DFT-r2SCAN predicts that ScGaS3 (No. 9) has a formation energy from the elements of -1.43 eV per atom. DFT-r2SCAN gives MgZn3Sb4 (P21) a formation energy from the elements of -0.14 eV per atom. DFT-r2SCAN predicts that CaBiScTiO6 (No. 146) has a formation energy from the elements of -2.98 eV per atom. DFT-r2SCAN gives Y2NiBeSi2 (No. 25) a formation energy from the elements of -0.76 eV per atom. DFT-r2SCAN predicts that In3Se2S2 (No. 12) has a formation energy from the elements of -0.67 eV per atom. DFT-HSE06 gives CrIrTeO6 (P42nm) a formation energy from the elements of -1.27 eV per atom. r2SCAN+rVV10 predicts that ordered BeSe0.5S0.5 (No. 122) has a formation energy from the elements of -1.08 eV per atom. DFT-r2SCAN gives CoAlB4 (No. 65) a formation energy from the elements of 0.04 eV per atom. DFT-r2SCAN gives VFe9Co2Si4 (No. 166) a formation energy from the elements of -0.27 eV per atom. DFT-r2SCAN gives CsGeSb (No. 62) a formation energy from the elements of -0.37 eV per atom. DFT-r2SCAN gives NdCrS3 (No. 62) a formation energy from the elements of -1.74 eV per atom. r2SCAN+rVV10 predicts that LaSc4S6 (No. 5) has a formation energy from the elements of -2.24 eV per atom. DFT-r2SCAN predicts that ZnNi4O6 (No. 63) has a formation energy from the elements of -1.16 eV per atom. DFT-r2SCAN gives Ba2MoO5 (Pna21) a formation energy from the elements of -2.82 eV per atom. DFT-HSE06 gives CuNbMoTe4 (No. 57) a formation energy from the elements of -0.39 eV per atom. DFT-r2SCAN gives ordered Hf0.75Ti0.25O2 (No. 2) a formation energy from the elements of -3.65 eV per atom. r2SCAN+rVV10 gives TaSb2 (No. 12) a formation energy from the elements of -0.20 eV per atom. DFT-HSE06 predicts that GeB2O5 (C2) has a formation energy from the elements of -2.13 eV per atom. DFT-r2SCAN gives Sc3MgNbP5 (P63mc) a formation energy from the elements of -1.28 eV per atom. r2SCAN+rVV10 predicts that Hg2Se5 (No. 5) has a formation energy from the elements of -0.10 eV per atom. r2SCAN+rVV10 predicts that Ti5NbTe2 (No. 115) has a formation energy from the elements of -0.38 eV per atom. DFT-r2SCAN gives MgGa3ZrN5 (No. 160) a formation energy from the elements of -0.97 eV per atom. r2SCAN+rVV10 predicts that Sn5Te7 (No. 12) has a formation energy from the elements of -0.20 eV per atom. DFT-HSE06 predicts that Be2Si3CN4 (No. 119) has a formation energy from the elements of -1.07 eV per atom.